{"formula": "Hf2Ga", "sg": "I4/mcm", "xc": "PBEsol", "lowest principal resistivity ρ_min at room temperature (phonon scattering only) [uOhm cm]": 20.74, "resistivity anisotropy ρ_max/ρ_min": 2.22, "Ziman resistivity ρe-ph at T = 77 K [uOhm cm]": 6.25, "phonon-limited (1/ρ)(dρ/dT) at room temperature [% per K]": 0.35, "τ_Drude(300 K) [fs]": 8.5, "PBEsol plasma energy [eV]": 4.20}
{"formula": "ThAuGe", "sg": "P3m1", "xc": "PBEsol", "lowest principal resistivity ρ_min at room temperature (phonon scattering only) [uOhm cm]": 53.10, "resistivity anisotropy ρ_max/ρ_min": 1.66, "Ziman resistivity ρe-ph at T = 77 K [uOhm cm]": 15.98, "phonon-limited (1/ρ)(dρ/dT) at room temperature [% per K]": 0.34, "τ_Drude(300 K) [fs]": 5.9, "PBEsol plasma energy [eV]": 3.39}
{"formula": "CsIr2P2", "sg": "I4/mmm", "xc": "PBEsol", "lowest principal resistivity ρ_min at room temperature (phonon scattering only) [uOhm cm]": 15.82, "resistivity anisotropy ρ_max/ρ_min": 5.86, "Ziman resistivity ρe-ph at T = 77 K [uOhm cm]": 3.20, "phonon-limited (1/ρ)(dρ/dT) at room temperature [% per K]": 0.38, "τ_Drude(300 K) [fs]": 18.9, "PBEsol plasma energy [eV]": 3.44}
{"formula": "Li4ZnGaAl2", "sg": "P-4m2", "xc": "PBEsol", "lowest principal resistivity ρ_min at room temperature (phonon scattering only) [uOhm cm]": 7.48, "resistivity anisotropy ρ_max/ρ_min": 1.05, "Ziman resistivity ρe-ph at T = 77 K [uOhm cm]": 0.81, "phonon-limited (1/ρ)(dρ/dT) at room temperature [% per K]": 0.40, "τ_Drude(300 K) [fs]": 20.7, "PBEsol plasma energy [eV]": 5.58}
{"formula": "YSn2", "sg": "Cmcm", "xc": "PBEsol", "lowest principal resistivity ρ_min at room temperature (phonon scattering only) [uOhm cm]": 14.39, "resistivity anisotropy ρ_max/ρ_min": 1.69, "Ziman resistivity ρe-ph at T = 77 K [uOhm cm]": 3.66, "phonon-limited (1/ρ)(dρ/dT) at room temperature [% per K]": 0.35, "τ_Drude(300 K) [fs]": 10.0, "PBEsol plasma energy [eV]": 5.06}
{"formula": "ZrSiSe", "sg": "P4/nmm", "xc": "PBEsol", "lowest principal resistivity ρ_min at room temperature (phonon scattering only) [uOhm cm]": 15.18, "resistivity anisotropy ρ_max/ρ_min": 3.48, "line resistivity at 8 nm linewidth and 300 K (square cross-section) [uOhm cm]": 66.4}
{"formula": "ScCo2Si2", "sg": "I4/mmm", "xc": "PBEsol", "lowest principal resistivity ρ_min at room temperature (phonon scattering only) [uOhm cm]": 10.57, "resistivity anisotropy ρ_max/ρ_min": 2.14, "line resistivity at 8 nm linewidth and 300 K (square cross-section) [uOhm cm]": 20.2}
{"formula": "MgRh2Sn", "sg": "Fm-3m", "xc": "PBEsol", "lowest principal resistivity ρ_min at room temperature (phonon scattering only) [uOhm cm]": 7.69, "resistivity anisotropy ρ_max/ρ_min": 1.00, "line resistivity at 8 nm linewidth and 300 K (square cross-section) [uOhm cm]": 39.3}
{"formula": "HfTiO", "sg": "P3m1", "xc": "PBEsol", "lowest principal resistivity ρ_min at room temperature (phonon scattering only) [uOhm cm]": 13.37, "resistivity anisotropy ρ_max/ρ_min": 2.55, "Ziman resistivity ρe-ph at T = 77 K [uOhm cm]": 2.15, "phonon-limited (1/ρ)(dρ/dT) at room temperature [% per K]": 0.41, "τ_Drude(300 K) [fs]": 14.2, "PBEsol plasma energy [eV]": 3.92}
{"formula": "LiPdH2", "sg": "P4/mmm", "xc": "PBEsol", "lowest principal resistivity ρ_min at room temperature (phonon scattering only) [uOhm cm]": 6.46, "resistivity anisotropy ρ_max/ρ_min": 3.81, "Ziman resistivity ρe-ph at T = 77 K [uOhm cm]": 0.45, "phonon-limited (1/ρ)(dρ/dT) at room temperature [% per K]": 0.498, "τ_Drude(300 K) [fs]": 14.0, "PBEsol plasma energy [eV]": 6.40}
{"formula": "L12 MnPt3", "sg": "Pm-3m", "xc": "PBEsol", "lowest principal resistivity ρ_min at room temperature (phonon scattering only) [uOhm cm]": 7.65, "mean current spin polarization ⟨P⟩ (e-ph scattering only) [%]": 50, "magnitude of the mean spin polarization P of the phonon-limited conductivity [%]": 50, "phonon-limited current spin polarization P, maximized over direction [%]": 50}
{"formula": "MgHf2N3", "sg": "P-3m1", "xc": "PBEsol", "lowest principal resistivity ρ_min at room temperature (phonon scattering only) [uOhm cm]": 28.78, "resistivity anisotropy ρ_max/ρ_min": 3.83, "Ziman resistivity ρe-ph at T = 77 K [uOhm cm]": 5.06, "phonon-limited (1/ρ)(dρ/dT) at room temperature [% per K]": 0.41, "τ_Drude(300 K) [fs]": 5.9, "PBEsol plasma energy [eV]": 4.66}
{"formula": "CuAu2", "sg": "I4/mmm", "xc": "PBEsol", "lowest principal resistivity ρ_min at room temperature (phonon scattering only) [uOhm cm]": 3.06, "resistivity anisotropy ρ_max/ρ_min": 1.04, "Ziman resistivity ρe-ph at T = 77 K [uOhm cm]": 0.64, "phonon-limited (1/ρ)(dρ/dT) at room temperature [% per K]": 0.345, "τ_Drude(300 K) [fs]": 23.3, "PBEsol plasma energy [eV]": 8.24}
{"formula": "Ca2Pd3Sb", "sg": "R-3m", "xc": "PBEsol", "lowest principal resistivity ρ_min at room temperature (phonon scattering only) [uOhm cm]": 9.05, "resistivity anisotropy ρ_max/ρ_min": 2.47, "Ziman resistivity ρe-ph at T = 77 K [uOhm cm]": 2.88, "phonon-limited (1/ρ)(dρ/dT) at room temperature [% per K]": 0.349, "τ_Drude(300 K) [fs]": 15.1, "PBEsol plasma energy [eV]": 4.64}
{"formula": "D022 Pd3In", "xc": "r2SCAN", "lowest principal resistivity ρ_min at room temperature (phonon scattering only) [uOhm cm]": 3.77, "resistivity anisotropy ρ_max/ρ_min": 1.32, "electrical resistivity due to phonon scattering at 77 K, calculated with Ziman's formula and the r2SCAN functional [uOhm cm]": 0.81, "r2SCAN relative temperature coefficient of the electron-phonon resistivity, d(ln ρ)/dT, at room temperature [% per K]": 0.352, "r2SCAN Drude scattering time τ at room temperature [fs]": 31.1, "plasma energy ħω_p (r2SCAN) [eV]": 5.91}
{"formula": "CaLu2PbPo2", "sg": "P-3m1", "xc": "PBEsol", "lowest principal resistivity ρ_min at room temperature (phonon scattering only) [uOhm cm]": 45.82, "resistivity anisotropy ρ_max/ρ_min": 1.55, "Ziman resistivity ρe-ph at T = 77 K [uOhm cm]": 10.48, "phonon-limited (1/ρ)(dρ/dT) at room temperature [% per K]": 0.35, "τ_Drude(300 K) [fs]": 32.2, "PBEsol plasma energy [eV]": 1.71}
{"formula": "Ti2AlC MAX phase", "sg": "P63/mmc", "xc": "r2SCAN", "lowest principal resistivity ρ_min at room temperature (phonon scattering only) [uOhm cm]": 8.45, "resistivity anisotropy ρ_max/ρ_min": 3.92, "electrical resistivity due to phonon scattering at 77 K, calculated with Ziman's formula and the r2SCAN functional [uOhm cm]": 0.66, "r2SCAN relative temperature coefficient of the electron-phonon resistivity, d(ln ρ)/dT, at room temperature [% per K]": 0.449, "r2SCAN Drude scattering time τ at room temperature [fs]": 27.8, "plasma energy ħω_p (r2SCAN) [eV]": 3.95}
{"formula": "Ca2Pt7AlP3", "sg": "I-4m2", "xc": "r2SCAN", "lowest principal resistivity ρ_min at room temperature (phonon scattering only) [uOhm cm]": 61.29}
{"formula": "Rb2Cd2SnSb", "sg": "P4mm", "xc": "r2SCAN", "lowest principal resistivity ρ_min at room temperature (phonon scattering only) [uOhm cm]": 25.41, "resistivity anisotropy ρ_max/ρ_min": 38.17, "electrical resistivity due to phonon scattering at 77 K, calculated with Ziman's formula and the r2SCAN functional [uOhm cm]": 8.45, "r2SCAN relative temperature coefficient of the electron-phonon resistivity, d(ln ρ)/dT, at room temperature [% per K]": 0.34, "r2SCAN Drude scattering time τ at room temperature [fs]": 14.7, "plasma energy ħω_p (r2SCAN) [eV]": 2.98}
{"formula": "LaIr2Si2", "sg": "I4/mmm", "xc": "PBEsol", "lowest principal resistivity ρ_min at room temperature (phonon scattering only) [uOhm cm]": 12.94, "resistivity anisotropy ρ_max/ρ_min": 2.59, "line resistivity at 8 nm linewidth and 300 K (square cross-section) [uOhm cm]": 20.7}
{"formula": "HfCu2Si2", "sg": "I4/mmm", "xc": "PBEsol", "lowest principal resistivity ρ_min at room temperature (phonon scattering only) [uOhm cm]": 22.17, "resistivity anisotropy ρ_max/ρ_min": 1.41, "Ziman resistivity ρe-ph at T = 77 K [uOhm cm]": 4.03, "phonon-limited (1/ρ)(dρ/dT) at room temperature [% per K]": 0.37, "τ_Drude(300 K) [fs]": 16.8, "PBEsol plasma energy [eV]": 3.45}
{"formula": "RbLa3Te4", "sg": "R-3m", "xc": "PBEsol", "lowest principal resistivity ρ_min at room temperature (phonon scattering only) [uOhm cm]": 53.63, "resistivity anisotropy ρ_max/ρ_min": 11.50, "line resistivity at 8 nm linewidth and 300 K (square cross-section) [uOhm cm]": 74.7}
{"formula": "Heusler Co2MnSi", "sg": "Fm-3m", "xc": "PBEsol", "lowest principal resistivity ρ_min at room temperature (phonon scattering only) [uOhm cm]": 10.57, "mean current spin polarization ⟨P⟩ (e-ph scattering only) [%]": 100, "magnitude of the mean spin polarization P of the phonon-limited conductivity [%]": 100, "phonon-limited current spin polarization P, maximized over direction [%]": 100}
{"formula": "C16 Zr2Ni", "xc": "PBEsol", "lowest principal resistivity ρ_min at room temperature (phonon scattering only) [uOhm cm]": 66.07, "resistivity anisotropy ρ_max/ρ_min": 1.12, "Ziman resistivity ρe-ph at T = 77 K [uOhm cm]": 11.99, "phonon-limited (1/ρ)(dρ/dT) at room temperature [% per K]": 0.35, "τ_Drude(300 K) [fs]": 6.1, "PBEsol plasma energy [eV]": 3.43}
{"formula": "CaThB2N2", "sg": "Amm2", "xc": "PBEsol", "lowest principal resistivity ρ_min at room temperature (phonon scattering only) [uOhm cm]": 19.04, "resistivity anisotropy ρ_max/ρ_min": 4.00, "Ziman resistivity ρe-ph at T = 77 K [uOhm cm]": 2.03, "phonon-limited (1/ρ)(dρ/dT) at room temperature [% per K]": 0.48, "τ_Drude(300 K) [fs]": 10.1, "PBEsol plasma energy [eV]": 3.98}
{"formula": "RbZr3C2O2", "sg": "R-3m", "xc": "r2SCAN", "lowest principal resistivity ρ_min at room temperature (phonon scattering only) [uOhm cm]": 14.63}
{"formula": "Hf2CN", "sg": "R-3m", "xc": "PBEsol", "lowest principal resistivity ρ_min at room temperature (phonon scattering only) [uOhm cm]": 10.00, "resistivity anisotropy ρ_max/ρ_min": 1.04, "Ziman resistivity ρe-ph at T = 77 K [uOhm cm]": 0.97, "phonon-limited (1/ρ)(dρ/dT) at room temperature [% per K]": 0.46, "τ_Drude(300 K) [fs]": 10.2, "PBEsol plasma energy [eV]": 6.87}
{"formula": "ThRh2Ge2", "sg": "I4/mmm", "xc": "PBEsol", "lowest principal resistivity ρ_min at room temperature (phonon scattering only) [uOhm cm]": 18.12, "resistivity anisotropy ρ_max/ρ_min": 2.19, "Ziman resistivity ρe-ph at T = 77 K [uOhm cm]": 4.72, "phonon-limited (1/ρ)(dρ/dT) at room temperature [% per K]": 0.36, "τ_Drude(300 K) [fs]": 11.4, "PBEsol plasma energy [eV]": 3.89}
{"formula": "SrCuGe3", "sg": "I4mm", "xc": "PBEsol", "lowest principal resistivity ρ_min at room temperature (phonon scattering only) [uOhm cm]": 11.42, "resistivity anisotropy ρ_max/ρ_min": 6.91, "Ziman resistivity ρe-ph at T = 77 K [uOhm cm]": 2.85, "phonon-limited (1/ρ)(dρ/dT) at room temperature [% per K]": 0.35, "τ_Drude(300 K) [fs]": 11.0, "PBEsol plasma energy [eV]": 5.27}
{"formula": "Li4PtAg", "sg": "P-3m1", "xc": "r2SCAN", "lowest principal resistivity ρ_min at room temperature (phonon scattering only) [uOhm cm]": 7.73}
{"formula": "Ba2AcN2", "sg": "P-3m1", "xc": "PBEsol", "lowest principal resistivity ρ_min at room temperature (phonon scattering only) [uOhm cm]": 76.01, "resistivity anisotropy ρ_max/ρ_min": 6.41, "Ziman resistivity ρe-ph at T = 77 K [uOhm cm]": 14.77, "phonon-limited (1/ρ)(dρ/dT) at room temperature [% per K]": 0.37, "τ_Drude(300 K) [fs]": 9.6, "PBEsol plasma energy [eV]": 2.20}
{"formula": "SrZnSi2", "sg": "Cmcm", "xc": "PBEsol", "lowest principal resistivity ρ_min at room temperature (phonon scattering only) [uOhm cm]": 20.36, "resistivity anisotropy ρ_max/ρ_min": 2.50, "Ziman resistivity ρe-ph at T = 77 K [uOhm cm]": 5.01, "phonon-limited (1/ρ)(dρ/dT) at room temperature [% per K]": 0.37, "τ_Drude(300 K) [fs]": 9.4, "PBEsol plasma energy [eV]": 4.08}